formula	system	functional	remark	result
amorphous ternary oxide containing indium and zinc in a mole ratio of 1 to 1	nearest metal to an H on metal at interstitial H (charge -1)	HSE06 on r²SCAN geometries	such values missed their lab check, which had only other elements; a learned potential made the glass; some sites aren't minima in HSE06; some sites include a lasting rearrangement of the glass; most sites probably have a lower form	mean magnitude of the ¹¹⁵In quadrupolar coupling constant C_Q over 11 sites where that atom is In 264 MHz; ¹¹⁵In nuclear quadrupole coupling constant C_Q (absolute value, minimum over 11 indium sites) 154 MHz; upper end of the range of ¹¹⁵In C_Q magnitudes at 11 indium sites 435 MHz; SD (1σ) of abs(C_Q) for ¹¹⁵In over 11 In sites 89 MHz; mean ¹¹⁵In abs(C_Q), 5 sites bonded to 4 O and 1 H 257 MHz; mean ¹¹⁵In abs(C_Q), 5 sites bonded to 5 O and 1 H 293 MHz
amorphous ternary oxide containing indium and gallium in a mole ratio of 2 to 1	metal with a share of the trapped electrons at an O vacancy holding one H (charge -1; with two electrons trapped on metals)	LAK on r²SCAN geometries	such values missed their lab check, which had only other elements; a learned potential made the glass; most sites may ionize in a larger cell; some sites aren't minima in HSE06; some sites include a lasting rearrangement of the glass; most sites are probably less stable than at charge +1	mean magnitude of the ¹¹⁵In quadrupolar coupling constant C_Q over 26 sites where that atom is In 275 MHz; ¹¹⁵In nuclear quadrupole coupling constant C_Q (absolute value, minimum over 26 indium sites) 98 MHz; upper end of the range of ¹¹⁵In C_Q magnitudes at 26 indium sites 446 MHz; SD (1σ) of abs(C_Q) for ¹¹⁵In over 26 In sites 105 MHz; absolute value of C_Q(¹¹⁵In), averaged over the 3 sites with 3-fold oxygen coordination 331 MHz; mean ¹¹⁵In abs(C_Q), 3 sites bonded to 3 O and 1 H 387 MHz